Computed values

| formula | space group | system | measured | method | remark | ΔE_f [eV per atom] |
|---|---|---|---|---|---|---|
| Mo5 N6 Nb1 | C2/m | - | - | vdW-DF | doubtful: it includes the strain energy of another functional's geometry | -0.66 |
| ordered Si0.5Ge0.5 | Cm | - | - | PET-OMat-S (machine-learned potential) | - | 0.02 |
| moissanite-6H (SiC) | - | started as P63mc (form 2) | formation enthalpy = -65.2 kJ/mol (6H, 298 K) | GGA-PBEsol | doubtful: it includes the strain energy of another functional's geometry | -0.27 |
| Bi1 Nb1 O6 Sn2 | Pmm2 | - | - | r2SCAN+rVV10 | - | -1.74 |
| CoPt2Ni3 | Cm | - | - | GGA-PBEsol | - | -0.03 |
| C1 N1 V1 Zr1 | R3m | - | - | TPSS | doubtful: it includes the strain energy of another functional's geometry | -1.06 |
| Hf1 O8 Sn3 | P2/m | - | - | GGA-PBE | - | -2.09 |
| Pt1 S2 Se2 Ti1 | C2/m | - | - | optB88-vdW | doubtful: it includes the strain energy of another functional's geometry | -0.81 |